Simulation summary

According to PBEsol, Pt on AO-ended SrTiO3 at +0% strain has a dead layer of 0.472 Å of SiO₂ and an electron barrier of 0.297 eV.